DFT results

We ran r2SCAN meta-GGA on Ti5AlPb2 [I4/mcm] and found that its lattice constant a is 10.66 Å, its lattice constant c is 5.214 Å, its ρ_calc is 7.625 g/cc, its average nearest-neighbor distance is 2.729 Å and its shortest nearest-neighbor distance is 2.607 Å.
We ran DFT (PBEsol) on a (010)-oriented surface of V2Ru2Ga [Cmcm] (10.6 Å film) and found that its E_surf is 3.37 J m-2.
When the neutral Nb vacancy (V_Nb) (site 3 of 5) in Nb8As3P5 [Cmm2] (32-atom cell, from the pure elements) is calculated with vdW-DF3-opt1 (remark: doubtful: it includes the strain energy of another functional's geometry), the formation energy E_f is 4.67 eV.
We ran PET-MAD-S 1.6+D3(BJ) (machine-learned potential) on the (010) surface of InGaPSb [Cm] (4.2 Å film) and found that its E_surf is 0.56 J m-2.
When a (10-11)-oriented surface of Y2Ga3Al3 [R-3m] (10.4 Å film) is calculated with r2SCAN meta-GGA, the electronic DOS in a window of about ±0.2 eV centered on the Fermi energy is 0.409 states/eV per atom.
We ran r2SCAN-L on Mg2CdZn2Se5 [I-4m2] and found that its CBM effective mass is 0.16 m_e.
We ran BEEF-vdW on Te substituting for Cl (site 2 of 2) in Fr2TaOCl5 [I4mm] (1 in 20) and found that its cell spin magnetic moment is 1.002 μ_B and its largest single-site spin moment (m_max) is 0.445 μ_B.
We ran r2SCAN meta-GGA on the neutral Cu interstitial (Cu_i) in KCaCl3 [Cmcm] (30-atom cell, from the pure elements) (remark: doubtful) and found that its formation energy E_f is 4.09 eV.
We ran DFT (PBEsol) on neutral Co on the Au site (Co_Au) (next to 7 Al) in CoAu3Al6 [P3m1] (40-atom cell) and found that its electronic DOS in a window of about ±0.4 eV centered on the Fermi energy is 0.234 states/eV per atom.
We ran WC on PtCd4 [I4/m] (remark: doubtful: it includes the strain energy of another functional's geometry) and found that its enthalpy of formation is -0.18 eV atom⁻¹.
We ran HSE06 hybrid DFT on a (001)-oriented surface of CsTlF2 [C2/m] (16.2 Å film) and found that its E_surf is 0.14 J m-2.
When Sn substituting for Se in 2H-WSe2 [P63/mmc] (1 in 16) is calculated with r2SCAN+D3(BJ), the lattice constant a is 3.286 Å, the lattice constant c is 13.41 Å, the average of the 3 shortest interatomic distances from the doping site is 2.924 Å and the ΔV/V (per-atom volumes) is 1.828 %.
We ran r2SCAN+D3(BJ) on neutral Sb on the As site (Sb_As) in Sb3AsTe3 [C2/m] (42-atom cell) and found that its electronic DOS in a window of about ±0.4 eV centered on the Fermi energy is 0.154 states/eV per atom.
We ran OFR2 on Ti2Si [P-62m] (remark: doubtful: it includes the strain energy of another functional's geometry) and found that its enthalpy of formation is -0.68 eV atom⁻¹.
When V substituting for Si (site 2 of 3) in orthorhombic BaSi2 [Pnma] (1 in 16) is calculated with r2SCAN meta-GGA, the cell spin magnetic moment is 3 μ_B and the largest single-site spin moment (m_max) is 2.501 μ_B.
We ran HSE06 hybrid DFT on a (001)-oriented surface of YNiAu [P21/c] (10.3 Å film) and found that its electronic DOS in a window of about ±0.2 eV centered on the Fermi energy is 0.497 states/eV per atom.
When a (001)-oriented surface of SrPd4Si2 [P42/mnm] (7.5 Å film) is calculated with r2SCAN+SOC, the electronic DOS in a window of about ±0.2 eV centered on the Fermi energy is 0.419 states/eV per atom.
We ran AM05 on Ag5Al3 [R3m] (remark: doubtful) and found that its electronic DOS in a window of about ±0.4 eV centered on the Fermi energy is 0.284 states/eV per atom.
When CsAcS2 [R3m] is calculated with DFT (PBEsol) (remark: without LO-TO splitting), the highest Γ-point phonon frequency is 229 cm-1.
We ran r2SCAN+SOC on WPt4Cu3 [C2/m] and found that its electronic DOS in a window of about ±0.4 eV centered on the Fermi energy is 0.493 states/eV per atom.
We ran r2SCAN meta-GGA on As substituting for Zn (As_Zn) (6-fold site) in Zn2TiO4 [P4322] (1 in 8) and found that its energy of substitution is 3.32 eV.
When the neutral Al vacancy (V_Al) (site 2 of 7) in Al7As6Sb [R3m] (42-atom cell, from the pure elements) is calculated with MS1 (remark: doubtful: it includes the strain energy of another functional's geometry), the formation energy E_f is 3.07 eV.
We ran r2SCAN meta-GGA on Ra2IrNiO6 [Fm-3m] and found that its lattice constant a is 8.160 Å.
When SrCu2O2 [I41/amd] is calculated with HSE06 hybrid DFT, the atomic volume is 14.9 Å3/atom.